{"compound": "2H-molybdenum disulfide", "system": "cobalt atom occupying a molybdenum lattice site (Co_{Mo})", "method": "DD-RSH-CAM", "distance between Co and its nearest neighbor S in the 0 charge state [Å]": 2.42, "off-center distance of the Co dopant, charge state 0 [Å]": 0.06, "distance between Co and its nearest neighbor S in the -1 charge state [Å]": 2.42, "off-center distance of the Co dopant, charge state -1 [Å]": 0.04, "distance between Co and its nearest neighbor S in the -2 charge state [Å]": 2.42, "off-center distance of the Co dopant, charge state -2 [Å]": 0.03}